Computed values

NaIn2GaF6 in Fm-3m; MS1; formation energy per atom: -2.24 eV/atom